[r2SCAN+rVV10] K2HgSnI6 (R3): d_NN(Hg–I) = 2.74 Å, d_NN(Sn–I) = 2.95 Å, d_NN(K–I) = 3.44 Å
[r2SCAN+U] CrVO₃ (No. 1): d_NN(Cr–O) = 1.96 Å, d_NN(V–O) = 1.96 Å
[r2SCAN+rVV10] C₁₆H₁₂N₂O₃ (No. 2): d_NN(H–N) = 1.04 Å, d_NN(C–H) = 1.08 Å, d_NN(C–O) = 1.22 Å, d_NN(C–N) = 1.30 Å, smallest carbon–carbon separation d_min = 1.38 Å
[DFT-r2SCAN] SrCoZn (No. 74): smallest cobalt–cobalt separation d_min = 2.64 Å, d_NN(Co–Zn) = 2.79 Å, d_NN(Sr–Zn) = 3.15 Å